First-principles data

compound  symmetry  system  theory  formation energy of a 5 nm nanoparticle (slabs relaxed with an MLIP only) [eV per atom]
NpSbO  P4/nmm, tetragonal  face: (0 0 1)  r2SCAN, with faces that PET-OMat relaxed and DFT didn't  -2.097